Computed values

compound; case; functional; remark; result
aqueous protolytic equilibrium [Pt(C3H4N2)(H2O)3]²⁺ ⇄ [Pt(C3H4N2)(OH)(H2O)2]⁺ + H⁺; ligand, in any protonation state: imidazole; LC-ωPBE-D3(BJ)/SMD//B3LYP-D4 with no outer waters and a literature proton hydration energy; "the same calculation in ωB97M-V/SMD missed its lab check; the method's mean absolute error on like measurements is 4.1 log units"; acid dissociation constant (pKa) at 25 °C 1.0
deprotonation of [Fe(C2O4)(H2O)4] to [Fe(C2O4)(OH)(H2O)3]⁻ and H⁺ in aqueous solution; ligand, in any protonation state: oxalate; r2SCAN-D4/SMD//B3LYP-D4 with 12 explicit outer waters; "the same calculation in ωB97M-V/SMD missed its lab check; the method's mean absolute error on like measurements is 2.6 log units"; acid dissociation constant (pKa) at 25 °C 4.4
aqueous protolytic equilibrium [Zr(C6H6O7)(H2O)5]²⁺ ⇄ [Zr(C6H5O7)(H2O)5]⁺ + H⁺; ligand, in any protonation state: citrate; LC-ωPBE-D3(BJ)/SMD//B3LYP-D4 with no outer waters and a literature proton hydration energy; "the same calculation in ωB97M-V/SMD missed its lab check; the method's mean absolute error on like measurements is 4.1 log units"; acid dissociation constant (pKa) at 25 °C -1.8
ionization of neutral Cd(C4H4O6)(H2O)5 in water yielding the Cd(C4H4O6)(OH)(H2O)2⁻ anion, H⁺ and 2 H2O; ligand, in any protonation state: L-tartrate; r2SCAN-D4/SMD//B3LYP-D4 with no outer waters and a literature proton hydration energy; "the same calculation in ωB97M-V/SMD missed its lab check; the method's mean absolute error on like measurements is 4.0 log units"; acid dissociation constant (pKa) at 25 °C 10.9
acid dissociation [Ca(NO3)(H2O)6]⁺ ⇌ [Ca(NO3)(OH)(H2O)5] + H⁺ in water; ligand, in any protonation state: nitrate; PBE0-D3(BJ)/SMD//B3LYP-D4 with no outer waters and a literature proton hydration energy; "the same calculation in ωB97M-V/SMD missed its lab check; the method's mean absolute error on like measurements is 4.1 log units"; acid dissociation constant (pKa) at 25 °C 17.4
acid dissociation [Sc(C2O4)(H2O)5]⁺ ⇌ [Sc(C2O4)(OH)(H2O)4] + H⁺ in water; ligand, in any protonation state: oxalate; DLPNO-CCSD(T)/CBS//B3LYP-D4 plus ωB97M-V/SMD solvation with no outer waters and a literature proton hydration energy; "the same calculation in ωB97M-V/SMD missed its lab check; the method's mean absolute error on like measurements is 4.4 log units"; acid dissociation constant (pKa) at 25 °C 5.4
[Ba(C2H7O7P2)(H2O)6]⁺(aq) + H2O(aq) ⇌ [Ba(C2H6O7P2)(H2O)7](aq) + H⁺(aq); ligand, in any protonation state: 1-hydroxyethane-1,1-diphosphonate; LC-ωPBE-D3(BJ)/SMD//B3LYP-D4 with no outer waters and a literature proton hydration energy; "the same calculation in ωB97M-V/SMD missed its lab check; the method's mean absolute error on like measurements is 4.1 log units"; acid dissociation constant (pKa) at 25 °C 4.8
dissociation of [Bi(C6H5N3)(H2O)8]³⁺ in water into [Bi(C6H5N3)(OH)(H2O)6]²⁺, H2O and H⁺; ligand, in any protonation state: benzotriazole; ωB97M-V/C-PCM//B3LYP-D4 with no outer waters and a literature proton hydration energy; the same calculation in ωB97M-V/SMD missed its lab check; acid dissociation constant (pKa) at 25 °C -4.5
aqueous protolytic equilibrium [Bi(C2HO4)(H2O)6]²⁺ ⇄ [Bi(C2O4)(H2O)6]⁺ + H⁺; ligand, in any protonation state: oxalate; DLPNO-CCSD(T)/CBS//B3LYP-D4 plus ωB97M-V/SMD solvation with no outer waters and a literature proton hydration energy; "the same calculation in ωB97M-V/SMD missed its lab check; the method's mean absolute error on like measurements is 4.4 log units"; acid dissociation constant (pKa) at 25 °C -5.8
the aqueous equilibrium [La(HSO4)(H2O)7]²⁺ + H2O ⇌ [La(SO4)(H2O)8]⁺ + H⁺; ligand, in any protonation state: sulfate; r2SCAN-D4/SMD//B3LYP-D4 with no outer waters and a literature proton hydration energy; "the same calculation in ωB97M-V/SMD missed its lab check; the method's mean absolute error on like measurements is 4.0 log units"; acid dissociation constant (pKa) at 25 °C -0.8
the aqueous equilibrium [Ba(C2H5O7P2)(H2O)6]⁻ ⇌ [Ba(C2H4O7P2)(H2O)4]²⁻ + 2 H2O + H⁺; ligand, in any protonation state: 1-hydroxyethane-1,1-diphosphonate; r2SCAN-D4/SMD//B3LYP-D4 with 12 explicit outer waters; "the same calculation in ωB97M-V/SMD missed its lab check; the method's mean absolute error on like measurements is 2.6 log units"; acid dissociation constant (pKa) at 25 °C 3.2
aqueous protolytic equilibrium [Cr(C2HO4)(H2O)4]²⁺ ⇄ [Cr(C2O4)(H2O)4]⁺ + H⁺; ligand, in any protonation state: oxalate; r2SCAN-D4/SMD//B3LYP-D4 with 12 explicit outer waters; "the same calculation in ωB97M-V/SMD missed its lab check; the method's mean absolute error on like measurements is 2.6 log units"; acid dissociation constant (pKa) at 25 °C -6.7
aqueous protolytic equilibrium [Co(HSO4)(H2O)5]²⁺ ⇄ [Co(SO4)(H2O)5]⁺ + H⁺; ligand, in any protonation state: sulfate; r2SCAN-D4/SMD//B3LYP-D4 with no outer waters and a literature proton hydration energy; "the same calculation in ωB97M-V/SMD missed its lab check; the method's mean absolute error on like measurements is 4.0 log units"; acid dissociation constant (pKa) at 25 °C -11.0
the aqueous equilibrium [Sn(H3SiO4)(OH)3(H2O)2] ⇌ [Sn(H3SiO4)(OH)4(H2O)]⁻ + H⁺; ligand, in any protonation state: silicate; PBE0-D3(BJ)/SMD//B3LYP-D4 with 12 explicit outer waters; "the same calculation in ωB97M-V/SMD missed its lab check; the method's mean absolute error on like measurements is 2.2 log units"; acid dissociation constant (pKa) at 25 °C 3.5
reaction [Hg(CH3N5)(OH)(H2O)2]⁺ ⇌ [Hg(CH2N5)(OH)(H2O)] + H2O + H⁺ in aqueous solution; ligand, in any protonation state: 5-aminotetrazolate; ωB97M-V/SMD//B3LYP-D4 with no outer waters and a literature proton hydration energy; "this method missed its lab check; the method's mean absolute error on like measurements is 4.1 log units"; "acid dissociation constant (pKa) at 25 °C -1.2; standard reaction Gibbs energy at 25 °C -6.7 kJ/mol"
the aqueous equilibrium [La(C2H5O7P2)(H2O)5] ⇌ [La(C2H4O7P2)(H2O)5]⁻ + H⁺; ligand, in any protonation state: 1-hydroxyethane-1,1-diphosphonate; r2SCAN-D4/SMD//B3LYP-D4 with no outer waters and a literature proton hydration energy; "the same calculation in ωB97M-V/SMD missed its lab check; the method's mean absolute error on like measurements is 4.0 log units"; acid dissociation constant (pKa) at 25 °C 10.4
[Ge(C2H4NO2)2(OH)2](aq) + H2O ⇌ [Ge(C2H4NO2)2(OH)3]⁻(aq) + H⁺(aq); ligand, in any protonation state: glycinate; ωB97M-V/SMD//B3LYP-D4 with 12 explicit outer waters plus a DLPNO-CCSD(T) correction found without them; "the same calculation in ωB97M-V/SMD missed its lab check; the method's mean absolute error on like measurements is 1.9 log units"; acid dissociation constant (pKa) at 25 °C 11.6
[Sb(H3SiO4)(OH)2](aq) + H2O ⇌ [Sb(H2SiO4)(OH)2(H2O)]⁻(aq) + H⁺(aq); ligand, in any protonation state: silicate; DLPNO-CCSD(T)/CBS//B3LYP-D4 plus ωB97M-V/SMD solvation with no outer waters and a literature proton hydration energy; "the same calculation in ωB97M-V/SMD missed its lab check; the method's mean absolute error on like measurements is 4.4 log units"; acid dissociation constant (pKa) at 25 °C 15.7
reaction [Pb(C6H5O7)(H2O)2]⁻(aq) ⇌ [Pb(C6H4O7)(H2O)]²⁻(aq) + H2O + H⁺(aq); ligand, in any protonation state: citrate; ωB97M-V/SMD//B3LYP-D4 with no outer waters and a literature proton hydration energy; "this method missed its lab check; the method's mean absolute error on like measurements is 4.1 log units"; "acid dissociation constant (pKa) at 25 °C 8.9; standard reaction Gibbs energy at 25 °C 51.0 kJ/mol"
the aqueous equilibrium [MoO2(C6H5O2)2] + H2O ⇌ [MoO2(C6H4O2)(C6H5O2)(H2O)]⁻ + H⁺; ligand, in any protonation state: catecholate; PBE0-D3(BJ)/SMD//B3LYP-D4 with no outer waters and a literature proton hydration energy; "the same calculation in ωB97M-V/SMD missed its lab check; the method's mean absolute error on like measurements is 4.1 log units"; acid dissociation constant (pKa) at 25 °C 0.2
acid dissociation [Pd(CH3N5)(OH)(H2O)2]⁺ ⇌ [Pd(CH2N5)(OH)(H2O)2] + H⁺ in water; ligand, in any protonation state: 5-aminotetrazolate; r2SCAN-D4/SMD//B3LYP-D4 with 12 explicit outer waters; "the same calculation in ωB97M-V/SMD missed its lab check; the method's mean absolute error on like measurements is 2.6 log units"; acid dissociation constant (pKa) at 25 °C 4.2
the aqueous equilibrium [Sr(SO4)(H2O)7] ⇌ [Sr(SO4)(OH)(H2O)5]⁻ + H2O + H⁺; ligand, in any protonation state: sulfate; PBE0-D3(BJ)/SMD//B3LYP-D4 with 12 explicit outer waters; "the same calculation in ωB97M-V/SMD missed its lab check; the method's mean absolute error on like measurements is 2.2 log units"; acid dissociation constant (pKa) at 25 °C 12.2